Simulation summary

anatase TiO2(001) hydroxylated to 4.7 terminal OH groups/nm², Ta atom (in C8H24N4Ta; bonded to 4 N, and to O of the surface) of the adsorbed product of the step O-H* + Ta(NMe2)5 → O-Ta(NMe2)4* + HNMe2, coverage 0.78 per nm²
functional: HSE06 ΔSCF on r2SCAN+rVV10 geometries
remark: not checked against measurements; the real surface's full reconstruction is left out; the product may have lower forms; less sure for a transition metal in a compound
Ta 4f7/2 CLS relative to Ta with 5 N neighbors in gaseous Ta(N(CH3)2)5: 1.08 eV

clean c-TaN(100) with a distorted structure, surface Ta atom (bonded to H and 5 N; 0.6 Å below the adsorbate-free surface's top heavy atom; one of 3 alike) beside reacted SiH3Cl (split into SiH2 (on N and Ta), H (on Ta) and Cl (on Ta)), coverage 0.65 per nm²
functional: RPBE ΔSCF on r2SCAN+rVV10 geometries
remark: its lab check passed, but had no case like this; the thin slab distorts; the surface is metastable, as it has a lower form; the slab is probably too thin, so it may be 0.4 eV off; other products may be lower
binding energy offset of the tantalum 4f7/2 photoemission peak from the substrate's own peak: -0.32 eV

GaAs(110) (clean surface), Ta atom (bonded to 5 N, and to As of the surface) of intact adsorbed Ta(NMe2)5, coverage 0.74 per nm²
functional: r2SCAN ΔSCF on r2SCAN+rVV10 geometries
remark: not checked against measurements; less sure for a transition metal in a compound
Ta 4f7/2 CLS relative to Ta with 5 N neighbors in gaseous Ta(N(CH3)2)5: 0.31 eV
initial-state part of the Ta 4f7/2 shift (relative to Ta bonded to 5 N in gaseous Ta(NMe2)5): 1.69 eV
final-state (screening) part of the Ta 4f7/2 shift (relative to Ta bonded to 5 N in gaseous Ta(NMe2)5): -1.38 eV